Computed values

With r2SCAN+rVV10, we obtain for the etch step (*Si)2(*SiI)SiI + HI(g) → (*Si)(*SiI)SiI2 + *SiH (HI breaking the Si-Si back bond) on Si(100)-(2×1), with one I on each dimer atom (1.18 nm² cell) (remark: includes the strain of a crowded layer) a zero-point correction to the activation barrier (from the adsorbed state) of -0.03 eV, a zero-point correction to the transition-state energy (relative to the separated reactants) of -0.02 eV, a zero-point correction to the adsorption energy before reaction of 0.02 eV and a zero-point correction to the reaction energy (from the separated reactants to the product) of 0.07 eV.
Calculations on the etch step (*O)Si(OH)3 + H3PO4(g) → *OH + Si(OH)3(OPO(OH)2)(g) (H3PO4 breaking the last Si-O back bond; once the site has reacted with 1 H2O) on hydroxylated α-quartz SiO2(0001) (9.7 geminal silanols/nm²) (cell area 1.44 nm²) with r2SCAN+rVV10 yield a zero-point correction to the activation barrier (from the adsorbed state) of -0.05 eV, a zero-point correction to the transition-state energy (relative to the separated reactants) of 0.02 eV, a zero-point correction to the adsorption energy before reaction of 0.07 eV and a zero-point correction to the reaction energy (from the separated reactants to the separated products) of 0.01 eV.
Calculations on the reaction AsH3(g) → AsH2* + H* (dissociative adsorption) at two bonded surface atoms (bare Ge and bare Ge) on Si(110) surface with all other surface sites capped by H (1.25 nm² supercell) with r2SCAN+rVV10 yield a zero-point correction to the activation barrier (from the adsorbed state) of -0.10 eV, a zero-point correction to the transition-state energy (relative to the separated reactants) of -0.03 eV, a zero-point correction to the adsorption energy before reaction of 0.07 eV and a zero-point correction to the reaction energy (from the separated reactants to the product) of 0.06 eV.